DFT results

WMoGe$_2$Si$_2$ (space group P4/mmm) was studied in GGA-PBEsol, where its frequency of the lowest Γ-point optical mode (negative values denote imaginary frequencies) equals 136.3 1/cm.
Sn$_2$GeSiO$_8$ (space group Cmmm) (-3% axial strain in the [010] direction) was studied in LDA, where its CBM effective mass equals 0.24 m₀.
Within GGA-PBEsol, MgZnO2 (space group R-3m) is found to have a structural energy difference relative to the Cm form of -1.42 meV per atom.
Within SevenNet-l3i5 (machine-learned potential), rhombohedral gadolinium oxyfluoride is found to have a mean atomic volume of 14.2 Å^3/atom.
Within GGA-PBE, Pt$_3$PdGeSi$_3$ (space group Pm) ((001) biaxial strain, ε = -0.8%) is found to have a maximum first-shell Si–neighbour separation r$_{max}$ of 2.913 Å and a strain perpendicular to the (001) plane of 0.848 %.
GeBiGaS$_4$ (space group I$\bar{4}$m2) was studied in GGA-PBEsol, where its mean density of states in a window of roughly ±0.2 eV centred on E$_F$ equals 0.164 states/eV per atom.
B2 NbRu was studied in GGA-PBE, where its mean density of states in a window of roughly ±0.2 eV centred on E$_F$ equals 1.538 states/eV per atom and its mean carrier speed at the Fermi energy equals 3.437 10⁵ m/s.
BaPbHf$_2$O$_6$ (space group P4/mmm) was studied in GGA-PBEsol (remark: doubtful), where its hole effective mass m$_h$* harmonically averaged over directions equals 0.566 m₀.